Relaxed structures from a DFT study of interstitial O near the interface of SiO2 on 4H-SiC(1-100)

They can include metastable forms and reference structures, such as a clean host or a free molecule. Learned potentials proposed many of the starting structures, and made any amorphous part.

A periodic cell (C80H4O70Si112, charge -1, net moment 1 μB), relaxed in r2SCAN:
266
Lattice="12.3112 0 0 0 10.0772 0 -0.1149 0.7693 25.09" pbc="T T T"
C 4.621 7.205 0.134
Si 7.63 5.183 0.193
Si 4.534 5.291 0.158
C 7.757 7.084 0.234
C 1.487 7.202 0.182
H 3.039 10.05 0.164
Si 10.757 5.167 0.331
Si 1.484 5.315 0.289
C 10.744 7.063 0.352
Si 6.103 2.708 1.138
Si 3.033 2.803 1.111
C 6.08 4.589 1.055
C 9.165 4.561 1.131
Si 3.054 7.778 1.085
Si 6.162 7.785 1.057
Si 9.195 2.719 1.229
Si 12.305 2.676 1.156
C -0.005 4.56 1.17
C 3.039 4.696 1.177
Si 9.221 7.776 1.2
Si 12.294 7.779 1.152
C 3.051 9.648 1.187
C 6.176 9.671 1.161
C 9.203 9.673 1.18
C 12.245 9.659 1.187
Si 1.507 0.211 2.032
Si 4.598 0.218 2.013
C 1.536 2.106 2.031
C 4.556 2.117 2.004
Si 7.674 0.205 2.087
Si 10.736 0.202 2.09
C 7.642 2.103 2.071
C 10.753 2.099 2.075
Si 6.113 5.231 2.872
Si 9.189 5.229 2.913
Si 12.289 5.22 2.938
Si 3.049 5.268 2.935
C 6.149 7.131 2.859
C 12.293 7.12 2.927
C 3.056 7.157 2.897
C 9.216 7.125 2.953
Si 1.52 2.722 3.812
Si 4.574 2.724 3.794
Si 7.657 2.72 3.828
Si 10.749 2.718 3.834
C 1.516 4.612 3.839
C 4.587 4.615 3.804
C 7.65 4.609 3.802
C 10.735 4.606 3.817
Si 7.668 7.749 3.809
Si 10.758 7.747 3.83
Si 1.519 7.762 3.809
Si 4.601 7.766 3.774
C 7.674 9.638 3.848
C 1.506 9.65 3.818
C 4.599 9.655 3.801
C 10.744 9.636 3.853
Si 3.052 0.197 4.696
Si 6.127 0.199 4.705
Si 9.21 0.194 4.732
Si 12.287 0.197 4.72
C -0.023 2.095 4.713
C 3.048 2.094 4.702
C 6.116 2.094 4.692
C 9.206 2.092 4.719
Si 1.508 5.238 5.612
Si 4.589 5.238 5.58
Si 7.662 5.237 5.584
Si 10.741 5.237 5.595
C 1.514 7.133 5.601
C 4.597 7.135 5.569
C 7.67 7.129 5.59
C 10.752 7.128 5.608
Si 3.044 2.715 6.473
Si 6.125 2.714 6.46
Si 9.211 2.715 6.493
Si 12.28 2.717 6.486
C 3.053 4.606 6.496
C 6.121 4.602 6.466
C 9.207 4.605 6.484
C 12.272 4.606 6.5
Si -0.027 7.752 6.502
Si 3.059 7.751 6.48
Si 6.133 7.754 6.471
Si 9.211 7.753 6.49
C -0.027 9.64 6.499
C 3.048 9.641 6.48
C 6.132 9.642 6.481
C 9.216 9.642 6.505
C 4.589 2.086 7.332
C 1.499 2.088 7.365
C 7.665 2.088 7.357
C 10.753 2.097 7.4
Si 1.509 10.27 7.379
Si 4.589 10.267 7.357
Si 7.672 10.271 7.372
Si 10.754 10.274 7.399
Si 6.122 5.231 8.236
C 6.143 7.124 8.244
Si 3.053 5.229 8.285
Si 9.209 5.235 8.266
Si 12.264 5.232 8.286
C -0.036 7.126 8.291
C 3.061 7.124 8.271
C 9.212 7.128 8.269
Si 1.488 2.702 9.137
Si 4.592 2.709 9.087
Si 7.663 2.713 9.127
C 7.655 4.601 9.102
Si 4.62 7.737 9.146
C 4.594 9.621 9.127
C 7.68 9.639 9.146
Si 10.753 2.718 9.192
C 1.49 4.593 9.157
C 4.607 4.599 9.172
C 10.728 4.611 9.216
Si 1.514 7.747 9.161
Si 7.675 7.753 9.154
Si 10.732 7.754 9.19
C 1.503 9.634 9.162
C 10.759 9.643 9.181
C 3.053 2.051 9.925
C 6.109 2.074 9.965
C 9.197 2.084 10.025
Si 3.059 10.23 10.022
Si 6.128 10.267 9.999
C -0.014 2.101 10.118
Si -0.02 10.273 10.098
Si 9.217 10.277 10.051
Si 1.483 5.236 10.929
Si 7.645 5.237 10.853
C 1.518 7.128 10.94
C 4.662 7.115 10.933
C 7.679 7.135 10.939
Si 4.646 5.22 10.989
Si 10.72 5.259 11.028
C 10.711 7.153 11
Si 3.036 2.697 11.628
Si 6.065 2.677 11.722
Si 9.21 2.687 11.8
C 3.033 4.587 11.755
C 9.12 4.563 11.782
Si 3.11 7.697 11.787
Si -0.031 7.764 11.823
Si 6.172 7.802 11.836
C 3.073 9.568 11.808
C 6.137 9.675 11.764
C 9.219 9.694 11.838
Si -0.014 2.753 11.941
C -0.046 4.649 11.938
C 6.206 4.55 11.865
Si 9.172 7.818 11.884
C -0.016 9.626 11.898
C 4.516 2.087 12.603
C 7.604 2.114 12.631
C 1.612 2.043 12.668
C 10.732 2.087 12.723
Si 1.571 10.211 12.728
Si 4.593 10.274 12.664
Si 7.647 10.326 12.675
Si 10.757 10.289 12.801
O 8.695 4.942 13.155
O 3.286 6.922 13.239
O 12.235 7.099 13.321
Si 7.153 4.443 13.538
Si 2.992 5.33 13.467
O 6.376 7.491 13.463
O 8.961 7.563 13.514
Si 0.076 5.502 13.634
H 10.661 2.476 13.749
O 7.311 2.827 13.886
O 2.124 2.524 13.964
Si 3.77 2.764 14.149
H 4.636 9.812 14.066
O 1.562 5.243 14.201
O 7.601 9.721 14.189
O 4.008 4.393 14.333
Si 7.642 8.091 14.35
O 1.739 9.702 14.256
O 10.798 9.816 14.363
O 11.376 5.076 14.812
O 6.646 5.098 14.884
O 4.211 2.047 15.498
Si 1.741 8.965 15.712
O 2.759 7.693 15.771
O 7.622 7.823 15.939
O 0.201 8.502 15.94
Si 11.166 9.405 15.9
Si 11.326 4.689 16.392
Si 6.096 5.127 16.41
O 5.055 6.367 16.442
O 10.982 3.108 16.489
O 9.918 8.687 16.597
O 11.496 0.628 16.771
O 2.256 10.043 16.817
Si 4.193 2.783 16.948
Si 3.962 7.472 16.864
O 5.487 3.736 16.979
O 2.956 3.817 17.08
O 0.457 4.917 17.125
O 10.115 5.487 17.087
O 4.599 8.976 17.099
O 7.415 5.256 17.287
Si 8.473 8.377 17.254
Si 11.684 2.029 17.48
O 0.926 2.411 17.683
Si 1.534 3.909 17.834
Si 3.568 10.068 17.795
O 4.149 1.511 17.956
Si 8.795 5.558 18.027
O 7.751 9.677 17.955
O 3.269 7.014 18.247
O 8.637 7.165 18.348
O 11.04 2.119 18.947
O 8.912 4.399 19.169
O 0.781 7.962 19.277
O 3.235 9.481 19.264
O 1.825 4.284 19.366
Si 7.994 10.26 19.496
Si 3.407 7.878 19.631
O 9.549 9.839 19.639
O 7.867 1.848 19.768
O 4.988 7.711 19.989
Si 8.576 3.279 20.328
O 6.995 9.389 20.474
Si 11.288 2.139 20.553
O 11.319 7.993 20.637
O 2.443 7.325 20.769
Si 0.668 7.395 20.831
Si 10.551 9.374 20.83
Si 1.195 4.365 20.86
O 0.203 3.077 21.016
O 0.406 5.753 21.026
Si 6.149 8.084 21.02
O 9.908 2.788 21.106
O 11.493 10.694 21.08
O 7.015 6.727 21.25
O 7.821 4.218 21.459
O 2.433 4.122 21.936
O 9.458 9.16 22.027
Si 7.843 5.687 22.178
O 9.262 6.484 22.409
O 0.691 8.016 22.388
O 5.447 8.337 22.454
Si 9.339 7.973 23.078
O 2.956 9.068 23.143
Si 2.74 4.515 23.464
Si 1.402 8.819 23.542
Si 4.491 8.945 23.578
O 4.096 5.421 23.749
O 7.318 5.491 23.721
O 0.779 10.344 23.679
O 5.018 10.498 23.718
O 7.665 0.931 23.861
O 10.509 0.912 23.896
O 1.455 5.422 23.897
O 7.963 8.275 23.948
H 10.707 5.503 24.019
O 10.645 8.19 24.033
Si 6.191 1.133 24.552
Si 12.002 1.066 24.554
Si 9.086 1.232 24.598
O 2.864 3.275 24.563
O -0.081 2.686 24.77
O 5.967 2.741 24.752
O 9.087 2.854 24.819

A periodic cell (C80H4O70Si112, net moment 2 μB), relaxed in r2SCAN:
266
Lattice="12.3112 0 0 0 10.0772 0 -0.1149 0.7693 25.09" pbc="T T T"
C 4.643 7.202 0.131
Si 7.629 5.15 0.171
Si 4.536 5.285 0.151
C 7.796 7.06 0.186
C 1.488 7.201 0.183
H 3.046 10.051 0.161
Si 10.752 5.135 0.312
Si 1.488 5.312 0.285
C 10.737 7.039 0.312
Si 6.105 2.704 1.138
Si 3.037 2.804 1.106
C 6.084 4.588 1.05
C 9.165 4.556 1.126
Si 3.06 7.783 1.097
Si 6.159 7.798 1.087
Si -0.003 2.675 1.153
Si 9.196 2.71 1.231
C -0.005 4.564 1.164
C 3.043 4.699 1.175
Si -0.006 7.796 1.165
Si 9.225 7.81 1.232
C 3.057 9.649 1.184
C 6.189 9.671 1.159
C 9.211 9.678 1.177
C 12.247 9.664 1.183
Si 1.514 0.216 2.035
Si 4.6 0.222 2.019
C 1.54 2.11 2.028
C 4.56 2.118 2.002
Si 7.676 0.212 2.097
Si 10.745 0.212 2.099
C 7.645 2.103 2.072
C 10.757 2.102 2.074
Si 6.117 5.229 2.874
Si 9.19 5.225 2.913
Si 12.289 5.221 2.938
Si 3.052 5.269 2.936
C 6.157 7.131 2.861
C 9.217 7.126 2.945
C 12.288 7.123 2.921
C 3.06 7.159 2.897
Si 1.522 2.725 3.814
Si 4.577 2.725 3.797
Si 7.66 2.722 3.834
Si 10.752 2.721 3.838
C 1.517 4.616 3.834
C 4.591 4.617 3.801
C 7.653 4.611 3.799
C 10.736 4.61 3.814
Si 1.522 7.766 3.815
Si 4.601 7.77 3.785
Si 7.668 7.756 3.826
Si 10.763 7.755 3.843
C 7.679 9.64 3.849
C 1.509 9.653 3.815
C 4.604 9.657 3.8
C 10.746 9.64 3.853
Si -0.02 0.202 4.727
Si 3.054 0.201 4.701
Si 6.129 0.203 4.713
Si 9.214 0.199 4.742
C -0.02 2.099 4.712
C 3.051 2.097 4.7
C 6.119 2.097 4.692
C 9.209 2.096 4.72
Si 1.509 5.24 5.614
Si 4.591 5.24 5.584
Si 7.664 5.238 5.59
Si 10.742 5.238 5.6
C 1.514 7.135 5.598
C 4.6 7.137 5.569
C 7.674 7.131 5.592
C 10.752 7.13 5.608
Si -0.029 2.72 6.492
Si 3.046 2.718 6.477
Si 6.127 2.716 6.466
Si 9.214 2.718 6.5
C 3.055 4.609 6.493
C 6.123 4.604 6.465
C 9.209 4.608 6.484
C 12.273 4.609 6.498
Si -0.025 7.755 6.507
Si 3.06 7.755 6.485
Si 6.134 7.758 6.478
Si 9.213 7.756 6.499
C -0.025 9.643 6.499
C 3.05 9.643 6.479
C 6.134 9.645 6.481
C 9.219 9.644 6.507
C 4.59 2.089 7.332
C 1.501 2.091 7.364
C 7.667 2.091 7.357
C 10.755 2.099 7.401
Si 1.511 10.273 7.385
Si 4.59 10.271 7.363
Si 7.674 10.275 7.379
Si 10.757 10.277 7.406
Si 6.123 5.233 8.241
C 6.145 7.126 8.244
Si 3.055 5.231 8.288
Si 9.211 5.237 8.272
Si 12.265 5.235 8.29
C -0.035 7.128 8.29
C 3.062 7.126 8.269
C 9.214 7.131 8.27
Si 1.49 2.705 9.142
Si 4.593 2.712 9.092
Si 7.665 2.715 9.133
C 7.657 4.603 9.103
Si 4.621 7.739 9.15
C 4.596 9.623 9.127
C 7.681 9.641 9.147
Si 10.755 2.721 9.198
C 1.492 4.596 9.156
C 4.608 4.601 9.171
C 10.73 4.613 9.216
Si 1.516 7.75 9.165
Si 7.676 7.756 9.158
Si 10.733 7.756 9.194
C 1.505 9.637 9.162
C 10.761 9.645 9.182
C 3.054 2.053 9.926
C 6.11 2.077 9.966
C 9.198 2.086 10.027
Si 3.061 10.232 10.026
Si 6.129 10.27 10.004
C -0.012 2.103 10.118
Si -0.018 10.276 10.103
Si 9.218 10.28 10.056
Si 1.485 5.238 10.933
Si 7.646 5.239 10.857
C 1.519 7.13 10.94
C 4.663 7.116 10.932
C 7.68 7.137 10.938
Si 4.647 5.222 10.994
Si 10.721 5.262 11.033
C 10.712 7.155 11
Si 3.037 2.699 11.633
Si 6.065 2.678 11.727
Si 9.211 2.689 11.806
C 3.035 4.588 11.756
C 9.12 4.566 11.785
Si 3.111 7.699 11.79
Si -0.03 7.766 11.825
Si 6.172 7.803 11.837
C 3.074 9.57 11.809
C 6.138 9.677 11.765
C 9.22 9.696 11.84
Si -0.013 2.755 11.945
C 6.206 4.552 11.867
C -0.044 4.651 11.938
Si 9.173 7.821 11.885
C -0.015 9.628 11.898
C 4.517 2.088 12.606
C 7.605 2.115 12.635
C 1.613 2.044 12.67
C 10.734 2.089 12.725
Si 1.572 10.213 12.731
Si 4.594 10.275 12.668
Si 7.648 10.327 12.679
Si 10.759 10.291 12.804
O 8.694 4.944 13.157
O 3.288 6.923 13.239
O 12.235 7.101 13.321
Si 7.152 4.445 13.543
Si 2.993 5.332 13.471
O 6.376 7.488 13.46
O 8.962 7.562 13.512
Si 0.077 5.504 13.635
H 10.664 2.477 13.752
O 7.31 2.829 13.889
O 2.123 2.527 13.964
H 4.637 9.81 14.069
Si 3.769 2.765 14.154
O 1.562 5.245 14.202
O 7.601 9.717 14.19
O 4.008 4.394 14.336
Si 7.642 8.086 14.347
O 1.741 9.699 14.257
O 10.799 9.816 14.363
O 11.373 5.072 14.806
O 6.641 5.1 14.888
O 4.205 2.044 15.502
Si 1.741 8.962 15.713
O 2.759 7.69 15.776
O 7.619 7.81 15.935
O 0.201 8.498 15.939
Si 11.166 9.4 15.899
Si 11.324 4.684 16.385
Si 6.091 5.122 16.414
O 10.98 3.103 16.485
O 5.048 6.36 16.459
O 9.918 8.678 16.592
O 11.491 0.62 16.778
O 2.252 10.04 16.818
Si 3.955 7.467 16.874
Si 4.19 2.779 16.952
O 5.486 3.729 16.982
O 2.955 3.815 17.088
O 0.453 4.915 17.119
O 10.113 5.484 17.081
O 4.593 8.969 17.118
Si 8.473 8.366 17.244
O 7.41 5.25 17.291
Si 11.681 2.026 17.476
O 0.922 2.409 17.686
Si 1.529 3.908 17.83
Si 3.56 10.067 17.799
O 7.747 9.668 17.941
O 4.145 1.507 17.963
Si 8.794 5.554 18.018
O 3.252 7.013 18.258
O 8.637 7.16 18.346
O 11.034 2.118 18.945
O 8.916 4.396 19.166
O 0.748 7.961 19.29
O 3.216 9.483 19.271
O 1.807 4.289 19.365
Si 7.987 10.254 19.473
Si 3.382 7.883 19.635
O 9.543 9.833 19.629
O 7.862 1.838 19.749
O 4.959 7.709 20.018
Si 8.572 3.264 20.305
Si 11.281 2.138 20.548
O 6.993 9.382 20.461
O 11.296 7.983 20.671
O 2.416 7.338 20.78
Si 0.65 7.388 20.841
Si 10.545 9.378 20.814
Si 1.183 4.362 20.857
O 0.192 3.074 21.026
O 0.393 5.748 21.044
Si 6.146 8.085 21.008
O 9.895 2.777 21.104
O 11.486 10.692 21.08
O 7.016 6.727 21.241
O 7.803 4.197 21.442
O 2.427 4.12 21.931
O 9.444 9.168 22.021
Si 7.826 5.661 22.148
O 9.254 6.46 22.396
O 0.668 8.005 22.415
O 5.489 8.342 22.471
Si 9.327 7.951 23.02
O 2.968 9.047 23.141
Si 2.74 4.514 23.453
Si 1.412 8.819 23.538
Si 4.506 8.946 23.571
O 4.096 5.423 23.744
O 7.314 5.477 23.701
O 0.793 10.344 23.682
O 5.015 10.503 23.722
O 7.67 0.919 23.86
O 10.517 0.907 23.893
O 1.458 5.424 23.895
H 10.706 5.482 23.997
O 7.983 8.275 23.961
O 10.584 8.205 24.053
Si 6.196 1.135 24.546
Si 12.011 1.072 24.546
Si 9.092 1.234 24.586
O 2.868 3.278 24.559
O -0.079 2.69 24.766
O 5.978 2.741 24.75
O 9.09 2.853 24.817

A periodic cell (C80H4O70Si112, charge -2), relaxed in r2SCAN:
266
Lattice="12.3112 0 0 0 10.0772 0 -0.1149 0.7693 25.09" pbc="T T T"
C 4.616 7.205 0.129
Si 7.621 5.185 0.171
Si 4.531 5.293 0.151
C 7.756 7.088 0.219
C 1.486 7.206 0.191
H 3.039 10.047 0.163
Si 10.753 5.167 0.325
Si 1.483 5.321 0.284
C 10.739 7.061 0.349
Si 6.158 7.784 1.043
Si 6.1 2.711 1.134
Si 3.029 2.808 1.103
C 6.078 4.591 1.053
C 9.158 4.562 1.124
Si 3.054 7.779 1.078
Si 12.291 7.78 1.146
Si 9.191 2.721 1.226
Si 12.301 2.679 1.155
C 12.303 4.562 1.167
C 3.036 4.7 1.178
Si 9.216 7.775 1.191
C 3.049 9.65 1.188
C 6.175 9.672 1.159
C 9.199 9.673 1.18
C 12.241 9.662 1.19
Si 1.504 0.213 2.028
Si 4.597 0.22 2.008
C 1.534 2.108 2.03
C 4.553 2.12 2.002
Si 7.671 0.205 2.083
Si 10.732 0.203 2.088
C 7.639 2.103 2.071
C 10.749 2.1 2.076
Si 6.112 5.232 2.865
Si 9.186 5.229 2.905
Si 12.287 5.222 2.933
Si 3.048 5.271 2.931
C 6.148 7.132 2.855
C 9.213 7.125 2.949
C 12.289 7.122 2.927
C 3.056 7.159 2.898
Si 1.518 2.723 3.808
Si 4.573 2.725 3.789
Si 7.655 2.721 3.825
Si 10.747 2.72 3.831
C 1.514 4.614 3.838
C 4.587 4.616 3.803
C 7.649 4.609 3.8
C 10.733 4.607 3.815
Si 7.666 7.749 3.804
Si 10.755 7.747 3.826
Si 1.518 7.762 3.805
Si 4.601 7.766 3.769
C 7.673 9.638 3.847
C 1.505 9.651 3.817
C 4.598 9.656 3.8
C 10.741 9.637 3.853
Si 3.051 0.197 4.692
Si 6.126 0.199 4.702
Si 9.209 0.194 4.731
Si 12.286 0.198 4.717
C 3.047 2.095 4.701
C 6.114 2.094 4.692
C 9.204 2.093 4.72
C 12.287 2.096 4.713
Si 1.508 5.238 5.609
Si 4.589 5.238 5.577
Si 7.662 5.237 5.581
Si 10.741 5.237 5.592
C 1.514 7.133 5.6
C 4.598 7.136 5.568
C 7.67 7.13 5.589
C 10.751 7.128 5.607
Si 3.044 2.715 6.471
Si 6.125 2.713 6.458
Si 9.211 2.715 6.492
Si 12.28 2.717 6.485
C 3.053 4.606 6.495
C 6.122 4.602 6.465
C 9.207 4.605 6.483
C 12.271 4.607 6.499
Si -0.026 7.752 6.499
Si 3.059 7.751 6.478
Si 6.134 7.754 6.469
Si 9.211 7.753 6.487
C -0.026 9.64 6.499
C 3.048 9.641 6.479
C 6.132 9.642 6.48
C 9.217 9.642 6.505
C 4.589 2.086 7.331
C 1.499 2.088 7.365
C 7.665 2.088 7.356
C 10.753 2.096 7.401
Si 1.51 10.27 7.38
Si 4.589 10.267 7.357
Si 7.673 10.271 7.372
Si 10.756 10.273 7.4
Si 6.123 5.23 8.235
C 6.145 7.123 8.243
Si 3.054 5.228 8.284
Si 9.211 5.234 8.265
Si 12.265 5.231 8.285
C -0.034 7.125 8.289
C 3.062 7.124 8.27
C 9.214 7.128 8.268
Si 1.49 2.701 9.138
Si 4.593 2.708 9.087
Si 7.665 2.712 9.127
C 7.657 4.6 9.101
Si 4.622 7.736 9.146
C 4.596 9.621 9.126
C 7.683 9.638 9.145
Si 10.756 2.717 9.193
C 1.491 4.593 9.157
C 4.609 4.598 9.17
C 10.73 4.609 9.216
Si 1.516 7.747 9.161
Si 7.677 7.752 9.153
Si 10.734 7.752 9.19
C 1.505 9.634 9.162
C 10.763 9.642 9.182
C 3.054 2.051 9.926
C 6.111 2.073 9.963
C 9.199 2.083 10.025
Si 3.061 10.229 10.025
Si 6.13 10.266 9.999
C -0.012 2.1 10.12
Si -0.016 10.272 10.104
Si 9.22 10.275 10.053
Si 1.486 5.234 10.932
Si 7.647 5.235 10.853
C 1.521 7.127 10.94
C 4.666 7.114 10.931
C 7.683 7.134 10.935
Si 4.648 5.219 10.99
Si 10.723 5.257 11.03
C 10.715 7.152 10.998
Si 3.039 2.696 11.633
Si 6.067 2.675 11.722
Si 9.214 2.683 11.802
C 3.036 4.586 11.755
C 9.122 4.561 11.782
Si 3.114 7.697 11.788
Si -0.027 7.763 11.825
Si 6.177 7.801 11.836
C 3.077 9.567 11.808
C 6.141 9.674 11.761
C 9.226 9.693 11.839
Si -0.01 2.75 11.947
C 6.209 4.548 11.862
C -0.043 4.646 11.94
Si 9.176 7.817 11.882
C -0.009 9.625 11.903
C 4.519 2.086 12.601
C 7.607 2.11 12.629
C 1.617 2.039 12.674
C 10.736 2.083 12.727
Si 1.581 10.205 12.748
Si 4.598 10.272 12.667
Si 7.652 10.322 12.676
Si 10.766 10.283 12.813
O 8.695 4.94 13.153
O 3.29 6.922 13.235
O 12.233 7.096 13.319
Si 7.152 4.442 13.541
Si 2.998 5.332 13.472
O 6.385 7.489 13.457
O 8.967 7.558 13.508
Si 0.078 5.501 13.641
H 10.665 2.474 13.753
O 7.313 2.825 13.882
O 2.132 2.529 13.964
H 4.646 9.808 14.066
Si 3.78 2.764 14.156
O 1.566 5.244 14.197
O 7.608 9.714 14.186
O 4.015 4.393 14.326
O 1.766 9.695 14.269
Si 7.65 8.083 14.354
O 10.817 9.803 14.368
O 11.38 5.073 14.815
O 6.633 5.1 14.875
O 4.245 2.04 15.486
Si 1.794 8.964 15.747
O 2.805 7.694 15.791
O 7.643 7.806 15.934
O 0.241 8.506 15.946
Si 11.193 9.383 15.913
Si 11.347 4.668 16.398
Si 6.103 5.128 16.419
O 11.004 3.087 16.465
O 5.078 6.366 16.465
O 9.944 8.641 16.583
O 11.485 0.612 16.782
O 2.307 10.051 16.833
Si 3.973 7.454 16.949
Si 4.22 2.76 16.951
O 5.504 3.729 16.972
O 2.967 3.778 17.055
O 0.482 4.894 17.113
O 10.143 5.457 17.109
O 4.622 8.956 17.146
O 7.455 5.225 17.247
Si 8.498 8.353 17.258
Si 11.687 2.016 17.484
O 0.929 2.393 17.682
Si 1.558 3.885 17.831
O 7.779 9.655 17.941
Si 3.605 10.049 17.866
O 4.204 1.502 17.956
Si 8.809 5.527 18.032
O 3.252 6.951 18.271
O 8.651 7.134 18.343
O 11.023 2.131 18.937
O 8.897 4.365 19.17
O 3.273 9.534 19.328
O 1.852 4.251 19.359
O 1.311 8.05 19.434
Si 7.996 10.2 19.509
O 9.56 9.791 19.632
Si 3.037 7.86 19.685
O 7.873 1.801 19.787
O 4.808 7.735 19.991
Si 8.564 3.244 20.335
O 6.973 9.318 20.439
Si 11.287 2.134 20.546
O 11.439 8 20.556
Si 1.2 4.371 20.843
Si 0.806 7.394 20.849
Si 10.619 9.326 20.787
Si 6.011 8.04 20.945
O 0.196 3.084 20.997
O 0.399 5.75 20.976
O 9.905 2.777 21.113
O 2.579 7.126 21.093
O 11.504 10.693 21.058
O 6.919 6.683 21.209
O 7.8 4.194 21.456
O 2.415 4.088 21.941
O 9.522 9.135 22.002
Si 7.78 5.686 22.138
O 9.204 6.482 22.375
O 0.654 8.021 22.425
O 5.462 8.332 22.46
Si 9.332 7.964 23.049
O 2.947 9.116 23.176
Si 2.736 4.522 23.446
Si 1.399 8.827 23.541
Si 4.489 8.94 23.55
O 7.291 5.492 23.707
O 0.78 10.356 23.694
O 5.016 10.498 23.72
O 4.099 5.409 23.756
O 7.663 0.934 23.86
O 10.505 0.907 23.899
O 1.453 5.424 23.899
O 7.969 8.29 23.94
H 10.694 5.504 24.012
O 10.628 8.164 24.03
Si 6.188 1.131 24.544
Si 11.996 1.07 24.553
Si 9.083 1.23 24.594
O 2.856 3.283 24.562
O -0.093 2.691 24.773
O 5.967 2.741 24.752
O 9.087 2.853 24.82
